Simulation summary

Q³ α-cristobalite SiO₂(101) surface (4.9 SiOH nm⁻²), band of the bend of CH bonded to two C and Ir (mixed with the C-C stretch of CH2 bonded to two C; the 5th highest in wavenumber of 8 such; 2 modes per cell) at the reacting site after the step O-H* + Ir(EtCp)(cod) → O-Ir(cod)* + EtCpH (cod = 1,5-cyclooctadiene), cell area 1.6 nm² | r²SCAN+rVV10 (remark: the product may have lower forms) | assigned motion's contribution to the vibrational band 44 %
OH- and H-passivated Si(100)-2×1 (one of each per dimer, OH lining one side of the row and H the other), surface Si atom (bonded to H, O and 2 Si; 1.4 Å below the adsorbate-free surface's top heavy atom; one of 2 alike) beside reacted GeCl4 (split into Cl3Ge (on Si) and Cl (on Si)), coverage = 0.85/nm2 | HSE06 ΔSCF on r²SCAN+rVV10 geometries (remark: its lab check passed, but had no case like this; the surface is metastable, as it has a lower form; includes a rearrangement of the slab; other products may be lower) | Si 2p3/2 binding energy (referenced to the vacuum level of the adsorbate-free surface, calibrated to one measured line) 104.82 eV | Si 2p3/2 core-level shift with respect to the substrate line 1.13 eV